Ta₁₀Ge₅Si (F222, No. 22), neutral vacancy on the Ta sublattice (11-fold site), supercell size: 32 atoms, reference: pure elements
functional: hybrid DFT (HSE06)
remark: doubtful: it includes the strain energy of another functional's geometry
formation energy: 2.70 eV